Simulation summary

At the PBEsol level, GaAs (gallium arsenide) shows an on-site force constant of Ga (in any direction) of 9.3 eV/Å².
According to PBEsol, Ga(Ge) in zinc-blende GeSi (ordered approximant, net defect charge -1 e) has an on-site force constant of Ga (in any direction) of 10.6 eV/Å².